Computed values

## monoclinic HfO2 (P21/c)
PBEsol results
E − E_fluorite: -69.46 meV/atom